Calculated properties

- BaSr2Zn (C2/m), neutral point defect O_i, 32-atom simulation cell, with respect to the elemental phases: r2SCAN meta-GGA E_form -5.36 eV
- ZrSn3SSe7 (P1), neutral point defect Sn_i, 24-atom simulation cell, with respect to the elemental phases: DFT-LDA (remark: doubtful: it includes the strain energy of another functional's geometry) E_form -0.85 eV
- RbO8 (P4/mmm), neutral point defect V_Rb, 36-site supercell, μ_O at the O-rich limit: rVV10 E_form -0.81 eV
- Zn7Al (P-6m2), neutral point defect V_Zn (site 2 of 3), 48-site supercell, μ_Zn at the Zn-rich limit: PET-OMat-S (machine-learned potential) (remark: doubtful: it relaxed to a cell whose proportions differ from the given one's by over 8%) E_form 0.33 eV
- Ru2CoAl3 (P4/nmm), neutral point defect Ru_Al (8-fold site), 24-atom simulation cell, with respect to the elemental phases: DFT-LDA (remark: doubtful: it includes the strain energy of another functional's geometry) E_form 2.23 eV
- K2FeO6I (Fm-3m), neutral point defect V_Fe, 40-atom simulation cell, with respect to the elemental phases: rVV10 (remark: not the ground state; doubtful: it includes the strain energy of another functional's geometry) E_form 5.34 eV
- CsHg2InTe4 (I222), neutral point defect V_Cs, 32-atom simulation cell, with respect to the elemental phases: DFT-LDA (remark: doubtful: it includes the strain energy of another functional's geometry) E_form 4.37 eV
- In4Se3S (R3m), neutral point defect In_Se (site 1 of 3), 32-atom simulation cell, with respect to the elemental phases: MACE-MPA-0 (machine-learned potential) (remark: doubtful: it includes the strain energy of another functional's geometry) E_form 2.08 eV
- InB4Sb5 (Cm), neutral point defect In_Sb (next to 3 B), 30-atom simulation cell, with respect to the elemental phases: DFT-LDA (remark: doubtful: it includes the strain energy of another functional's geometry) E_form 0.71 eV
- CaMg2AsSb (P3m1), neutral point defect V_Sb, 45-atom simulation cell, with respect to the elemental phases: r2SCAN meta-GGA (remark: doubtful) E_form 3.56 eV
- Cd2Zn5Te7 (R3m), neutral point defect V_Te (site 2 of 7), 42-atom simulation cell, with respect to the elemental phases: DFT (PBEsol) E_form 3.01 eV
- Ba2Zn4InGe3 (P-4m2), neutral point defect V_Ge (4-fold site), 30-atom simulation cell, with respect to the elemental phases: BEEF-vdW (remark: doubtful: it includes the strain energy of another functional's geometry) E_form 0.79 eV
- Ca2HfZrSb4 (P2/m), neutral point defect Hf_Ca (site 1 of 2), 32-atom simulation cell, with respect to the elemental phases: r2SCAN meta-GGA E_form 1.83 eV
- InGa4Al2N7 (Cm), neutral point defect V_N (site 3 of 7), 42-atom simulation cell, with respect to the elemental phases: HSE06 hybrid DFT (remark: doubtful: it includes the strain energy of another functional's geometry) E_form 3.51 eV
- Ga6AlBAs8 (Pm), neutral point defect As_Al, 64-atom simulation cell, with respect to the elemental phases: BEEF-vdW (remark: doubtful: it includes the strain energy of another functional's geometry) E_form 2.55 eV
- SnSi7Ge8 (P-42m), neutral point defect V_Si (site 4 of 4), 32-atom simulation cell, with respect to the elemental phases: PET-OMAD-S (machine-learned potential) E_form 2.44 eV